{"compound": "Ta4C2Se3S", "space_group": "Pm, no. 6", "method": "LDA", "remark": "doubtful: it includes the strain energy of another functional's geometry", "mixing energy relative to Ta2CS2 and Ta2CSe2 in the R-3m structure [meV atom⁻¹]": -0.627}